DFT results

* diamond cubic Si [Fd-3m], Br on Si's site: DD-RSH-CAM distance from the Br atom to its nearest neighbour, Si (charge 0) 2.56 Å, displacement of the Br atom from the lattice site (charge 0) 0.50 Å